{"compound": "BiSc₃Te₂", "space_group": "#139", "method": "r2SCAN+rVV10", "colour CIELAB (L*)": 62, "colour CIELAB (a*)": 2, "colour CIELAB (b*)": -3, "colour CIELAB (C*)": 4}